r2SCAN on r2SCAN+rVV10 geometries predicts that intact adsorbed SiH2I2 on bare NiAl(110) (coverage 1.08 per nm²) (remark: partly dissociated, with a bond stretched by over 18%) has a work function after adsorption of 4.25 eV.

HSE06 on r2SCAN geometries gives a Ga atom (bonded to 5 O; 4.00 Å from the defect) at an O vacancy (charge 0; the missing O was bonded to 2 In and 2 Zn; nearest metals Zn at 1.6 Å, Zn at 1.7 Å, In at 1.9 Å, In at 2.6 Å and Ga at 3.4 Å) in amorphous mixed oxide of indium, gallium and zinc in the atomic proportions 2:1:2 (remark: such values missed their lab check; a learned potential made the glass; the sign means little, as η is near 1) a ⁷¹Ga quadrupole coupling constant (C_Q) of -9.2 MHz.

binary-encounter-Bethe (BEB) theory on Hartree-Fock orbitals with an ωB97M-V threshold gives gaseous Sb(SiH3)3 (name: tris(silyl)antimony) (remark: not checked against measurements) a total cross section for ionization by electron impact at 70 eV of 17.8 Å², a total cross section for ionization by electron impact at 100 eV of 16.2 Å², a total cross section for ionization by electron impact at 200 eV of 11.8 Å², a total cross section for ionization by electron impact at 500 eV of 6.43 Å² and a total cross section for ionization by electron impact at 1000 eV of 3.78 Å².

scalar-relativistic ωB97M-V gives an isolated pair of neutral H and In atoms (lowest electronic state found, relative to the separate atoms) (remark: not checked against measurements) an interaction energy at a separation of 1.2 Å of 1.648 eV, an interaction energy at a separation of 1.3 Å of -0.133 eV and an interaction energy at a separation of 1.4 Å of -1.288 eV.